Calculated properties

## AlN (aluminum nitride), (10-10) surface plane, slab thickness = 8.1 Å
HSE06@PBE results
calculated minimum direct band gap: 3.905 eV
observed: bulk AlN (hexagonal, P63mc): band gap = 6.0 eV

## RuNiSi4 in No. 12
PET-OMat-S (machine-learned potential) results
Hill-averaged shear modulus GH: 55.49 GPa
polycrystalline Young's modulus (Hill): 149.0 GPa

## Nb2MoWS4Se4 in No. 6
SCAN results
DOS within ~0.4 eV of EF: 0.450 states/eV per atom

## Ta8NbWC10 in No. 10
PBEsol results
formation energy from the elements: -0.6 eV atom⁻¹

## Si (silicon), (001) surface plane, d_slab = 21.7 Å, hydrogen termination
PBEsol results
z_max − z_min of the non-H nuclei in the slab: 20.33 angstrom
d_min (non-H atoms only): 2.342 angstrom

## PdSb2 in Pa-3, (001) surface, 9.8 Å film
PBE results
average distance from each atom to its closest neighbor: 2.661 angstrom
slab thickness between the outermost nuclei: 7.849 angstrom
smallest interatomic separation: 2.640 angstrom

## wurtzite boron phosphide
PBEsol results
unit-cell parameter a: 3.181 angstrom
c-axis length: 5.277 angstrom
ρ_calc: 3.001 g/cc
average distance from each atom to its closest neighbor: 1.953 angstrom
smallest interatomic separation: 1.953 angstrom
observed: BP (sphalerite, F-43m): density = 2.97 g/cm³ (theoretical (X-ray) density)

## Ti2N2O in No. 36
PBEsol results
lowest ω_opt(Γ) (< 0 if imaginary): 106.6 cm⁻¹
average high-frequency dielectric constant: 6.024
static refractive index n(0) averaged over directions: 2.454

## WN in P63mc, (10-10) surface, 10.0 Å film
PBE results
work function: 5.0 eV
observed: WN (phase not stated): work function = 5 eV (capacitor top electrode material)

## CuAlI4 in No. 12, isolated sheet, 2-layer stack
LDA results
calculated band gap: 0.5 eV

## delta′-niobium nitride, (10-10) surface plane, slab thickness = 10.2 Å
r2SCAN+rVV10 results
DOS within ~0.2 eV of EF: 0.397 states/eV per atom

## Si3N4 (silicon nitride), (0001)-cut slab, roughly 7 Å in thickness, outermost N sites occupied by P
PBEsol results
CBM depth below vacuum: 4.4 eV